tetragonal Cr4LiSe5 in I4/m, #87 by r2SCAN+rVV10 -> site magnetic moment (max.) 3.48 μ_B, μ0M 0.94 T, abs((N_↑ − N_↓)/(N_↑ + N_↓)) at EF 100 %, min(E_non-FM) − EFM 4 meV per magnetic atom
tetragonal Ni4O15Sr8 in P-4m2, #115 by DFT-r2SCAN (remark: the magnetic order is undecided) -> magnetic moment per atom 0.0 μ_B/atom
monoclinic B2MgO4 in C2/c, #15 by diffusion Monte Carlo on cohesion (with LDA's fixed nodes, against r2SCAN) -> change in cohesive energy on going from DFT to diffusion QMC -0.04 eV/atom
orthorhombic CoNi2W in Pmmn, #59 by DFT-r2SCAN -> shear modulus 100 GPa, Young modulus 265 GPa